| Compound | Space group | Method | E_f [eV atom⁻¹] |
|---|---|---|---|
| perovskite europium manganite | - | r2SCAN meta-GGA | -2.75 |
| Mn5Ga | Cmmm | r2SCAN meta-GGA | -0.10 |